First-principles data

Task: estimate the RPBE result for a single Al adatom on Co(0001) under 1.5% of biaxial compression.
Answer: distance to the nearest Co atom (at the easiest hop's saddle) 2.35 Å, height above the clean surface's outermost atom (at the easiest hop's saddle) 1.93 Å, Bader charge (at the easiest hop's saddle) 0.84 e and magnitude of its Hirshfeld spin moment (at the easiest hop's saddle) 0.02 μB